Q: What does DFT-HSE06 give for Lu2RhNi [P4/mmm]?
A: The elastic stiffness coefficient c33 is 166.1 GPa, the elastic stiffness coefficient c44 is 47.47 GPa, the Voigt-Reuss-Hill Poisson ratio ν_VRH is 0.318, the aggregate compressional wave velocity V_P is 3.856 km/s, the shear sound speed (polycrystalline) is 1.991 km/s and the Debye temperature Θ_D from the average sound velocity is 251.5 K.

Task: estimate the PET-OMat-S (machine-learned potential) result for AsBi2N [P4/mmm, #123].
Answer: E_f 0.7 eV per atom

Q: What does PET-MAD-S 1.6 (machine-learned potential) give for CsRbS [F-43m, #216] (remark: without LO-TO splitting)?
A: The highest Γ-point phonon frequency is 138 cm⁻¹.

Q: What does DFT-r2SCAN give for CdPbF6 [R-3] (remark: doubtful: two programs disagree under PBEsol)?
A: The theoretical density is 5.767 g/cm³ and the lattice parameter a is 5.311 Å.

Q: What does SCAN give for CoV [Pm-3m, #221]?
A: The near-Fermi-level density of states (DOS, window half-width ≈ 0.2 eV) is 0.468 states/eV per atom, the mean magnitude of the group velocity on the Fermi surface is 3.175 10⁵ m/s, the spin polarisation in the vicinity of the Fermi level is 54.93 % and the largest single-site spin moment (m_max) is 1.550 μB.

Q: What does PET-OMat-S (machine-learned potential) give for Ag5Sn [P-62m] (+1% biaxial strain in the (0001) plane)?
A: The lowest optical-branch frequency at the BZ center (negative for an imaginary mode) is 61.90 cm⁻¹.

Task: estimate the MACE-MPA-0+D3(BJ) (machine-learned potential) result for Ca4ClIN2 [P-6m2, #187] (at p = 4 GPa) (remark: without LO-TO splitting).
Answer: highest Γ-point phonon frequency 458 cm⁻¹

Task: estimate the DFT-r2SCAN result for Hf3Te2 [I4/mmm, #139].
Answer: near-Fermi-level density of states (DOS, window half-width ≈ 0.2 eV) 0.431 states/eV per atom

Q: What does DFT-HSE06 give for AsLa2Te [R-3m, #166] (-0.5% equibiaxial strain in (11-20))?
A: The V/N is 31 Å³/atom.

Q: What does DFT-r2SCAN give for MgScYAl [F-43m]?
A: The E_f is -0.3 eV per atom.

Q: What does DFT-PBEsol give for Ag2CaSe4Si [I222, #23]?
A: The Voigt–Reuss–Hill shear modulus is 10.76 GPa, the isotropic Young's modulus in the Voigt–Reuss–Hill (VRH) scheme is 29.83 GPa, the Voigt-Reuss-Hill Poisson ratio ν_VRH is 0.387, the aggregate compressional wave velocity V_P is 3.302 km/s, the shear sound speed (polycrystalline) is 1.420 km/s and the Debye temperature Θ_D from the average sound velocity is 167.2 K.

Q: What does DFT-HSE06 give for GaSnZn5 [P4/mmm, #123]?
A: The near-Fermi-level density of states (DOS, window half-width ≈ 0.2 eV) is 0.315 states/eV per atom, the elastic stiffness coefficient c11 is 82.07 GPa, the elastic stiffness coefficient c12 is 32.14 GPa, the elastic stiffness coefficient c13 is 57.86 GPa, the elastic stiffness coefficient c33 is 48.10 GPa and the elastic stiffness coefficient c44 is -24.21 GPa.